corundum (Al2O3), V_O-N_O complex, charge +2, spin 1/2, about C1 symmetry, nucleus: Al with 5 O at 1.86 to 1.97 Å and 1 N at 2.00 Å, 2.0 Å from the atom with the most spin / hybrid DFT (HSE06) (remark: the isotropic part lacks core polarization) / a_iso(²⁷Al): -9.91 MHz / axial part b of the aluminum-27 hyperfine interaction (A∥ = A_iso + 2b): 2.34 MHz
wurtzite AlN (P63mc, no. 186), point defect C_i, charge +1, spin 1/2, about Cs symmetry, nucleus: Al with 4 N at 1.86 to 1.90 Å, 4.46 Å from the atom with the most spin, mean of 2 alike / DD-PBE0 on HSE06 geometries (remark: the isotropic part lacks core polarization) / a_iso(²⁷Al): 6.35 MHz / axial part b of the aluminum-27 hyperfine interaction (A∥ = A_iso + 2b): 0.53 MHz